{"compound": "MnCo₅Ga₄", "space_group": "P4/mmm, tetragonal", "method": "r2SCAN meta-GGA", "density [g/cm³]": 8.93, "energy above competing phases [meV/atom]": 13, "cohesive energy [eV/atom]": 4.00, "states at Fermi level [per eV per atom]": 0.35}
{"compound": "ZrTiTe3", "space_group": "P-31c", "system": "(11-22) surface", "method": "r²SCAN+rVV10", "surface energy [J/m2]": 0.7}
{"compound": "Sc9Tl3C2", "space_group": "P-3m1", "method": "r²SCAN+rVV10", "density [g/cm³]": 6.24, "energy above competing phases [meV/atom]": 7, "cohesive energy [eV/atom]": 4.95, "states at Fermi level [per eV per atom]": 0.71}
{"compound": "Fe₂CoAl₈", "space_group": "C2/m, monoclinic", "system": "(111̄)-oriented surface", "method": "r2SCAN meta-GGA", "work function [eV]": 4.3}
{"compound": "La₆Ir₂Pt", "space_group": "P3̄1m, trigonal", "system": "(21̄1̄2)-oriented surface", "method": "r2SCAN meta-GGA", "work function [eV]": 2.8}
{"compound": "Sc₃P₂", "space_group": "Pnma, orthorhombic", "method": "r²SCAN+rVV10", "volume [Å³/atom]": 19}
{"compound": "ScZrN₂", "space_group": "P4/mmm, tetragonal", "method": "r2SCAN meta-GGA", "energy of formation [eV/atom]": -2.1}
{"compound": "LN-type zinc metastannate", "system": "start: r²SCAN", "expt.": "band gap 3.4 eV", "method": "G0W0 from r²SCAN", "least direct gap by G0W0 from r2SCAN [eV]": 3.64, "excess of the least direct gap over the band gap by G0W0 from r2SCAN [eV]": 0.00}
{"compound": "K₂ZnSnTe₄", "space_group": "I4̄2m, tetragonal", "method": "HSE06 hybrid DFT", "computed least direct gap [eV]": 1.60, "computed band gap with spin-orbit coupling [eV]": 1.12}
{"compound": "TmNiSi2", "space_group": "Cmcm", "method": "r2SCAN meta-GGA", "density [g/cm³]": 7.54, "energy above competing phases [meV/atom]": -27, "states at Fermi level [per eV per atom]": 0.32}
{"compound": "α-zinc pyrovanadate", "method": "r²SCAN+rVV10", "density [g/cm³]": 4.05, "energy above competing phases [meV/atom]": 2, "cohesive energy [eV/atom]": 5.26}
{"compound": "spinel cobalt chromite", "space_group": "Fd3̄m, cubic", "method": "r²SCAN+U", "lead of the lowest order, collinear or not, over parallel spins [meV per magnetic atom]": 50}